Simulation summary

trigonal Sb4SeS (P-3m1, trigonal), constrained to the Bi4SeS lattice | PBE+D3 (remark: doubtful) | density of states within about 0.4 eV of the Fermi level: 0.452 states/eV per atom